Simulation summary

gas-phase dissociation WO(NMe2)2⁺ → W(NMe2)2 + O⁺ / ωB97M-V//ωB97X-D3(BJ) (remark: not checked against measurements; a ground state's spin is unsure) / 0 K dissociation energy 15.14 eV
organosilicate glass (SiCOH) with two methyl groups to three Si (modelled as Si27C18O45H54), reaction Si-CH3 + HF → Si-F + CH4 of one molecule with one Si-CH3 bond, at one 1.84 Å bond picked as typical, with the attacked Si bonded to 3 O and 1 C, and the leaving C to 3 H and 1 Si at angles of 110°, 111° and 111° to the bond / PBE0-D3(BJ) on r²SCAN+rVV10 geometries (remark: the glass is a bond-switching model) / computed Eg (Γ point, unreacted cell without the molecule) 7.88 eV / computed Eg(Γ) of the cell in the reactant complex 8.05 eV / computed Γ-point band gap of the cell at the transition state 7.74 eV / computed Eg(Γ) of the product cell 8.01 eV
diffusion of the Al vacancy along the coincidence interface of NiAl(110) with Si-terminated 3C-SiC(111), matched at 10:14 surface cells, rotated by 10.9°, SiC strained by 1.4% and -0.6% / RPBE (remark: the same calculation in r2SCAN missed its lab check; an idealized interface) / segregation energy referenced to the identical defect in bulk NiAl (negative values favor segregation) -0.44 eV
Li2PtGa (F-43m, No. 216) / DFT-PBEsol (remark: not checked against measurements) / squared free-carrier (Drude) plasma energy 55.2 eV²
beta-Ga2O3 (C2/m), C on O's site next to interstitial H, charge +3, at a 3-fold site of O, C1 but nearly Cs symmetry, atom: the defect's C, with 1 H, 2 O and 1 Ga as neighbours / DFT (r2SCAN) / on-site force constant along the stiffest axis (all other atoms fixed) 53.5 eV/Å² / middle eigenvalue of the on-site force-constant matrix with all other atoms held fixed 33.3 eV/Å² / self-force constant along the softest principal axis with the rest of the lattice frozen 21.4 eV/Å²
Mo(110), with half a layer of O in threefold hollows (2×1), surface O atom (bonded to 3 Mo, and to Al of the adsorbate; 0.2 Å above the adsorbate-free surface's top heavy atom; one of 2 alike) beside reacted AlMe2(OiPr) (split into C4H10AlO (on Mo and O) and CH3 (on Mo)), coverage 0.89 per nm² / r²SCAN on r²SCAN+rVV10 geometries (remark: other products may be lower) / ground-state Bader charge of O -1.34 e / net Bader charge of the core-ionized oxygen atom, core-hole charge included -0.87 e / range (max − min) of O 1s shifts over like atoms in the initial-state approximation 0.10 eV
amorphous InGaZnO4 generated with a cooling rate of 3 K/ps, O atom (bonded to 2 In and 2 Zn; 2.80 Å from the defect) at an O vacancy holding two H (charge +2; as one H on metal and a hydroxyl; the missing O was bonded to 2 In, 1 Ga and 1 Zn; nearest metals Ga at 1.9 Å, Zn at 2.1 Å, In at 2.3 Å, In at 2.5 Å and Zn at 3.3 Å) / DFT (r2SCAN) (remark: such values missed their lab check; a learned potential made the glass) / oxygen-17 quadrupolar coupling C_Q -1.94 MHz / EFG asymmetry parameter η 0.63
AlBr on the Al-terminated (110) surface of Al3Ti / optB88-vdW//rev-vdW-DF2 (remark: the same calculation in rev-vdW-DF2 missed its lab check on binding energies) / harmonic Gibbs free energy of adsorption at 10 Pa and 200 °C -0.83 eV / harmonic Gibbs free energy of adsorption at 10 Pa and 300 °C -0.59 eV / harmonic Gibbs free energy of adsorption at 10 Pa and 400 °C -0.35 eV
bare TiSi2(001) in the C54 phase, reaction HfCp(NMe2)3 → Hf(C5H5)(NMe2)2* + NMe2* (HfCp(NMe2)3 = (cyclopentadienyl)tris(dimethylamido)hafnium), slab cell with a surface area of 1.57 nm² / rev-vdW-DF2//r²SCAN+rVV10 (remark: not checked against measurements; other bonds change too; the slab has a lower form) / energy of the adsorbed products relative to the separated reactants -2.52 eV
molybdenite (MoS2) (P63/mmc, No. 194), interstitial fluorine (F_i) / hybrid DFT (HSE06) / shortest F–S separation, defect charge +1 1.56 Å
cyclo-CH(SiI2)CHCHCHCH adsorbed on the Co/Si-terminated CoSi(100) surface / r²SCAN+rVV10//rev-vdW-DF2 (remark: the same calculation in rev-vdW-DF2 missed its lab check; a bond is so stretched that an adsorbate may be little more than its pieces; the slab's lower magnetic state isn't used) / formation energy (gas-phase reference states: HI, SiH4, CH4, H2) 1.43 eV
Sn(NMe2)4 adsorbed on α-cristobalite SiO2(101) with 4.9 Si-CH3 per nm², intact molecule, surface coverage 0.61 nm^-2 / r²SCAN+rVV10 (remark: at best metastable, as a reacted form is lower in r2SCAN+rVV10) / min. nonbonded d(Sn···H), Sn in adsorbate, H in surface 3.14 Å / largest adsorption-induced change in Sn-N bond length 0.019 Å
reaction Ir(EtCp)(cod)* → Ir(cyclo[CCH2CH2CHCHCH2CH2CH])(EtCp)* + H* on Ir(111) precovered with 5.0 O per nm², 1.61 nm² cell, cod: 1,5-cyclooctadiene / harmonic transition-state theory on optB88-vdW//rev-vdW-DF2 (remark: the same calculation in rev-vdW-DF2 missed its lab check on clean surfaces' barriers; the barrier may be too high, as the path starts above the reactants' lowest state; may be too fast, as any rise to the separated fragments isn't counted) / lg(k_fwd/s⁻¹) at 200 °C 4.3 / lg(k_fwd/s⁻¹) at 300 °C 5.9 / lg(k_fwd/s⁻¹) at 400 °C 7.0
Mo(CO)2(ads) → Mo(CO)(ads) + CO(ads) on hexagonal MoSi2(10-11) (Si termination) / rev-vdW-DF2 (remark: this method puts whole depositions too far uphill; the surface itself rearranges) / reaction energy with each species adsorbed separately 0.52 eV
gas-phase reaction RhCp(C2H4)2 + H2 → RhH(C2H4)2 + CpH / PBE0-D3(BJ) / modulus of the imaginary harmonic frequency of the transition structure 1099 cm-1 / H···H separation in the TS geometry for the bond undergoing cleavage 1.205 Å / TS Rh-C bond distance (cleaving bond) 2.710 Å / dTS(C-H), forming bond 1.444 Å / dTS(Rh-H), forming bond 1.613 Å
gas-phase dissociative ionization e⁻ + Zr(SiMe3)Cl3 → Zr(SiMe3)Cl2⁺ (rearranged) + Cl + 2 e⁻ / PBE0-D3(BJ)//ωB97X-D3(BJ) (remark: not checked against measurements) / Eth (thermochemical, 0 K) 11.36 eV